First-principles data

ZnGeN2 (I-42d)
functional: r²SCAN
magnetic moment: 0.00 μB per atom